* Ru5W2TiB2 (P4/mbm): DFT-r2SCAN average partial charge on titanium by Bader partitioning 1.43 e, average partial charge on tungsten by Bader partitioning 0.90 e, average partial charge on ruthenium by Bader partitioning -0.58 e, average partial charge on boron by Bader partitioning -0.16 e
* RhNiAg2O4 (P2/m): r2SCAN+U average partial charge on silver by Bader partitioning 0.53 e, average partial charge on nickel by Bader partitioning 1.36 e, average partial charge on rhodium by Bader partitioning 1.55 e, average partial charge on oxygen by Bader partitioning -1.00 e
* InAuCa4N2 (Amm2): DFT-r2SCAN average partial charge on calcium by Bader partitioning 1.39 e, average partial charge on gold by Bader partitioning -1.11 e, average partial charge on indium by Bader partitioning -0.44 e, average partial charge on nitrogen by Bader partitioning -2.00 e
* Sc3Co2Zn9 (Immm): DFT-r2SCAN average partial charge on scandium by Bader partitioning 1.55 e, average partial charge on cobalt by Bader partitioning -0.47 e, average partial charge on zinc by Bader partitioning -0.41 e
* AlTiHf2N (P4/mmm): DFT-r2SCAN average partial charge on hafnium by Bader partitioning 1.10 e, average partial charge on titanium by Bader partitioning 1.01 e, average partial charge on aluminum by Bader partitioning -1.13 e, average partial charge on nitrogen by Bader partitioning -2.08 e
* GeAt2 (R-3m): r2SCAN+rVV10 average partial charge on germanium by Bader partitioning 0.58 e, average partial charge on astatine by Bader partitioning -0.29 e
* Ag5SbSe4 (Cmc2_1): DFT-r2SCAN average partial charge on silver by Bader partitioning 0.31 e, average partial charge on antimony by Bader partitioning 0.93 e, average partial charge on selenium by Bader partitioning -0.62 e
* BeNi3Ce2Si4 (P-4m2): DFT-r2SCAN average partial charge on cerium by Bader partitioning 1.50 e, average partial charge on nickel by Bader partitioning -0.82 e, average partial charge on beryllium by Bader partitioning 1.37 e, average partial charge on silicon by Bader partitioning -0.48 e
* SrBa3Po4 (Cmmm): r2SCAN+rVV10 average partial charge on barium by Bader partitioning 1.37 e, average partial charge on strontium by Bader partitioning 1.48 e, average partial charge on polonium by Bader partitioning -1.40 e
* WCoTeO6 (P2_12_12): r2SCAN+U+rVV10 average partial charge on cobalt by Bader partitioning 1.46 e, average partial charge on tungsten by Bader partitioning 3.01 e, average partial charge on tellurium by Bader partitioning 2.48 e, average partial charge on oxygen by Bader partitioning -1.16 e
* InScZnTe3 (Pnma): r2SCAN+rVV10 average partial charge on zinc by Bader partitioning 0.49 e, average partial charge on scandium by Bader partitioning 1.69 e, average partial charge on indium by Bader partitioning 0.60 e, average partial charge on tellurium by Bader partitioning -0.92 e
* AlSr4Ge3 (Pmm2): DFT-r2SCAN average partial charge on strontium by Bader partitioning 1.31 e, average partial charge on aluminum by Bader partitioning -0.40 e, average partial charge on germanium by Bader partitioning -1.61 e
* NiFeNb (Imma): DFT-r2SCAN average partial charge on niobium by Bader partitioning 0.88 e, average partial charge on iron by Bader partitioning -0.21 e, average partial charge on nickel by Bader partitioning -0.67 e
* BGSe (Pmn2_1): r2SCAN+rVV10 average partial charge on barium by Bader partitioning 1.55 e, average partial charge on gallium by Bader partitioning 1.07 e, average partial charge on selenium by Bader partitioning -0.83 e
* Ru2LaP2 (I4/mmm): DFT-r2SCAN average partial charge on lanthanum by Bader partitioning 1.59 e, average partial charge on ruthenium by Bader partitioning -0.21 e, average partial charge on phosphorus by Bader partitioning -0.59 e
* CoFe8Zr3 (R3m): DFT-r2SCAN average partial charge on zirconium by Bader partitioning 1.41 e, average partial charge on iron by Bader partitioning -0.50 e, average partial charge on cobalt by Bader partitioning -0.25 e
* Sc10Sn3Sb3 (P-62m): DFT-r2SCAN average partial charge on scandium by Bader partitioning 1.29 e, average partial charge on tin by Bader partitioning -2.22 e, average partial charge on antimony by Bader partitioning -2.09 e
* C22H18Br4O4 (C2/m): r2SCAN+rVV10 average partial charge on carbon by Bader partitioning 0.13 e, average partial charge on hydrogen by Bader partitioning 0.10 e, average partial charge on oxygen by Bader partitioning -1.19 e, average partial charge on bromine by Bader partitioning 0.00 e
* Cs6Cl5F (C2/m): r2SCAN+rVV10 average partial charge on cesium by Bader partitioning 0.86 e, average partial charge on chlorine by Bader partitioning -0.85 e, average partial charge on fluorine by Bader partitioning -0.89 e
* PtTbGe (Pnma): DFT-r2SCAN average partial charge on terbium by Bader partitioning 1.67 e, average partial charge on platinum by Bader partitioning -1.46 e, average partial charge on germanium by Bader partitioning -0.21 e
* Sn3AlAg12 (P4/mmm): DFT-r2SCAN average partial charge on silver by Bader partitioning -0.15 e, average partial charge on aluminum by Bader partitioning 0.99 e, average partial charge on tin by Bader partitioning 0.25 e
* ZnTlLiSe2 (C2/m): DFT-r2SCAN average partial charge on lithium by Bader partitioning 0.88 e, average partial charge on thallium by Bader partitioning 0.58 e, average partial charge on zinc by Bader partitioning 0.79 e, average partial charge on selenium by Bader partitioning -1.12 e
* Al4AuY5 (P4/mmm): DFT-r2SCAN average partial charge on yttrium by Bader partitioning 1.44 e, average partial charge on gold by Bader partitioning -1.81 e, average partial charge on aluminum by Bader partitioning -1.34 e
* AuAlS2 (C2): DFT-r2SCAN average partial charge on gold by Bader partitioning 0.10 e, average partial charge on aluminum by Bader partitioning 2.34 e, average partial charge on sulfur by Bader partitioning -1.22 e
* CuCaF5 (P2_1/c): DFT-r2SCAN average partial charge on calcium by Bader partitioning 1.71 e, average partial charge on copper by Bader partitioning 1.79 e, average partial charge on fluorine by Bader partitioning -0.70 e
* Li2CaHfF8 (I-4): DFT-r2SCAN average partial charge on lithium by Bader partitioning 0.92 e, average partial charge on calcium by Bader partitioning 1.70 e, average partial charge on hafnium by Bader partitioning 2.94 e, average partial charge on fluorine by Bader partitioning -0.81 e
* OsRaF6 (R-3m): DFT-r2SCAN average partial charge on radium by Bader partitioning 1.82 e, average partial charge on osmium by Bader partitioning 2.33 e, average partial charge on fluorine by Bader partitioning -0.69 e
* NbVO4 (C2/c): r2SCAN+U average partial charge on niobium by Bader partitioning 2.87 e, average partial charge on vanadium by Bader partitioning 1.99 e, average partial charge on oxygen by Bader partitioning -1.21 e
* Ga7Rh12Ca5 (R-3m): DFT-r2SCAN average partial charge on calcium by Bader partitioning 1.39 e, average partial charge on rhodium by Bader partitioning -0.79 e, average partial charge on gallium by Bader partitioning 0.35 e
* AlCu2BiS4 (I-42m): DFT-r2SCAN average partial charge on bismuth by Bader partitioning 1.30 e, average partial charge on copper by Bader partitioning 0.53 e, average partial charge on aluminum by Bader partitioning 2.33 e, average partial charge on sulfur by Bader partitioning -1.17 e
* Ir3La2Ge (R-3m): DFT-r2SCAN average partial charge on lanthanum by Bader partitioning 1.42 e, average partial charge on iridium by Bader partitioning -0.97 e, average partial charge on germanium by Bader partitioning 0.08 e
* C10H6Br4Cl2HgN2 (P-4b2): r2SCAN+rVV10 average partial charge on mercury by Bader partitioning 0.98 e, average partial charge on carbon by Bader partitioning 0.21 e, average partial charge on nitrogen by Bader partitioning -1.29 e, average partial charge on hydrogen by Bader partitioning 0.14 e, average partial charge on bromine by Bader partitioning -0.04 e, average partial charge on chlorine by Bader partitioning -0.60 e